Simulation summary

[PBEsol] ZrGaAl2 [I4/mmm, no. 139]: electrical resistivity of a square nanowire 8 nm wide at 300 K = 30.9 μΩ-cm
[PBEsol] PbTaS2 [P6_3/mmc, no. 194]: electrical resistivity of a square nanowire 8 nm wide at 300 K = 24.1 μΩ-cm
[PBEsol] La2CF [P-3m1, no. 164]: electrical resistivity of a square nanowire 8 nm wide at 300 K = 127.5 μΩ-cm
[PBEsol] CsCl-type LiAg [Pm-3m, no. 221]: electrical resistivity of a square nanowire 8 nm wide at 300 K = 15.6 μΩ-cm
[PBEsol] NiCuZn [Pmm2, no. 25]: electrical resistivity of a square nanowire 8 nm wide at 300 K = 12.2 μΩ-cm
[PBEsol] LaAlSiH [P3m1, no. 156]: electrical resistivity of a square nanowire 8 nm wide at 300 K = 38.8 μΩ-cm
[PBEsol] CaF [P4/nmm]: electrical resistivity of a square nanowire 8 nm wide at 300 K = 18.6 μΩ-cm
[PBEsol] sudburyite (palladium monoantimonide): electrical resistivity of a square nanowire 8 nm wide at 300 K = 27.5 μΩ-cm
[PBEsol] Cu3In2Al [P6/mmm, no. 191]: electrical resistivity of a square nanowire 8 nm wide at 300 K = 15.9 μΩ-cm
[PBEsol] LuCoAl5 [P4/mmm]: electrical resistivity of a square nanowire 8 nm wide at 300 K = 19.7 μΩ-cm
[PBEsol] Ta2GaC MAX phase: electrical resistivity of a square nanowire 8 nm wide at 300 K = 23.9 μΩ-cm
[PBEsol] Y2SiI [R-3m, no. 166]: electrical resistivity of a square nanowire 8 nm wide at 300 K = 40.3 μΩ-cm